First-principles data

| crystal | space group | theory | remark | E_f [eV/atom] |
|---|---|---|---|---|
| Zn3SiO5 | R3m | DFT-PBE | - | -1.69 |
| TiMo2NbO8 | Cmm2 | DFT-PBE | - | -2.33 |
| WMoRuCo | Pmmm | DFT-PBEsol | - | 0.03 |
| PtCoSi2 | Pmc2_1 | DFT-r2SCAN | doubtful: it includes the strain energy of another functional's geometry | -0.59 |
| ordered Hf0.5Ti0.5VO4 | C222 | DFT-PBEsol | - | -2.87 |
| NbAlN | P4/nmm | optB88-vdW | doubtful: it includes the strain energy of another functional's geometry | -0.67 |
| Zn6SeSTe4 | C222 | WC | doubtful: it includes the strain energy of another functional's geometry | -0.49 |
| VWS3Te | P3m1 | DFT-r2SCAN | doubtful: it includes the strain energy of another functional's geometry | -0.69 |
| YGe2SbTe5 | P3m1 | SCAN | doubtful: it includes the strain energy of another functional's geometry | -0.47 |
| Pb3Sc2O5F2 | I4/mmm | DFT-r2SCAN | doubtful: it includes the strain energy of another functional's geometry | -2.60 |
| AlIn3N4 | P-43m | SevenNet-l3i5 (machine-learned potential) | - | -0.28 |
| SrZn2N2 | P2/m | DFT-PBEsol | - | -0.13 |
| LaAlSi | I4_1md | DFT-PBE | - | -0.69 |
| BaAl2TiO6 | R32 | MACE-MPA-0+D3(BJ) (machine-learned potential) | - | -2.87 |
| Hf5NbN6 | C2/m | LAK | doubtful: it includes the strain energy of another functional's geometry | -1.71 |
| Sr2ZrPbO6 | Amm2 | DFT-PBEsol | - | -2.54 |
| RbMg4YAs4 | P2/m | LAK | doubtful: it includes the strain energy of another functional's geometry | -0.84 |
| ordered Mg0.5Cd0.25Zn0.25S | P4mm | MACE-MPA-0 (machine-learned potential) | - | -0.94 |
| K3P | P63/mmc | PW91 | - | -0.35 |
| Ni2InSb | Pmn2_1 | DFT-PBE | - | -0.15 |
| HfSiTe | P4/nmm | DFT-PBE | doubtful: it includes the strain energy of another functional's geometry | -0.69 |
| NiAl2 | P-3m1 | r²SCAN+rVV10 | doubtful: it includes the strain energy of another functional's geometry | -0.31 |
| In6PAs3Sb2 | P3m1 | PET-MAD-S 1.6 (machine-learned potential) | - | -0.30 |
| Cd5Zn3S8 | Cm | MACE-MPA-0+D3(BJ) (machine-learned potential) | - | -0.74 |